compound & system & theory & remark & result \\
\hline
reaction of H3PO4 with SiF-O in water that breaks its Si-O bond at a corner of the prism Si6O9, on the edge between the two triangles, with H at the other corners (cluster model of SiO2) & 3 further explicit waters, etchant at 1 mol/L, associative path & ωB97M-V/SMD//B3LYP-D4 & this method missed its lab check; the vibrations don't confirm a saddle & electronic energy of the fourth transition structure (breaking of the Si–O bond) measured from the reactants at infinite separation -2.9 kJ/mol \\
reaction of the F⁻ anion with SiF3–OSi(OH)3 (model compound for SiO2) that cleaves the Si–O linkage in water & 2 further explicit waters, etchant at 1 mol/L, associative path & ωB97M-V/SMD//B3LYP-D4 & this method missed its lab check & electronic energy of the fourth transition structure (breaking of the Si–O bond) measured from the reactants at infinite separation -102.3 kJ/mol; electronic energy of the post-reaction complex with respect to the separated reactants -120.0 kJ/mol \\
aqueous-phase reaction SiF3-SiF3 + HF2⁻ (Si–Si cleavage, Si cluster model) & 3 further explicit waters, etchant at 1 mol/L, associative path & ωB97M-V/SMD//B3LYP-D4 & this method missed its lab check & ΔE_TS4 for 2-fold H transfer vs. separated reactants -122.8 kJ/mol; electronic energy of the post-reaction complex with respect to the separated reactants -274.9 kJ/mol \\
the aqueous cleavage of the Si-N bond of Si(SiH3)2(NH2)-NHSiH3 (a cluster model of silicon-rich nitride) by water (helped by H3PO4) & 3 further explicit waters, etchant at 1 mol/L, associative path & ωB97M-V/SMD//B3LYP-D4 & this method missed its lab check & electronic energy of TS4 (H transfer) relative to the separated reactants -83.0 kJ/mol; electronic energy of the fourth intermediate (an adduct) with respect to the isolated reactants -92.3 kJ/mol; TS5 electronic energy for the Si–O scission step referenced to the reactants at infinite separation -75.2 kJ/mol; E_el(INT5, adduct) − E_el(separated reactants) -92.2 kJ/mol; electronic energy of the post-reaction complex with respect to the separated reactants -90.7 kJ/mol \\
the aqueous oxidation of the Ge-Si bond of Ge(OH)3-SiH3 (a cluster model of SiGe) by H2O2 with HF & 3 further explicit waters, etchant at 1 mol/L, its parts already together, multistep oxidation & ωB97M-V/SMD//B3LYP-D4 & this method missed its lab check & electronic energy of the fourth transition state relative to the separated reactants (Ge-O forms, O-O breaks and 2 H transfers) 0.9 kJ/mol; electronic energy of the post-reaction complex with respect to the separated reactants -492.1 kJ/mol \\